DFT results

substrate-free HfO2 film with a thickness of 12 cation layers, cut parallel to the (001) plane of the polar Pca21 crystal, c-axis polarization, per 26 Å² cell: 1 extra F⁻ on the positive side, 1 F in place of O on the negative side
functional: r2SCAN+rVV10
remark: not checked against measurements; rough, as the bare film leaves this phase
energy change from the bare film (per pair of charges put on the faces, taking up HF and giving off H2O, negative if favorable): -2.472 eV

unsupported (0001) nanosheet of 2 cation layers taken from the wurtzite polymorph of GaN (P6_3mc), 2×2 slab, positive and negative faces covered with OH⁻ and H⁺, respectively, at 3 per 35 Å² each
functional: r2SCAN+rVV10
remark: not checked against measurements; rough, as the bare film leaves this phase
energy change from the bare film (per pair of charges put on the faces, taking up H2O, negative if favorable): -1.877 eV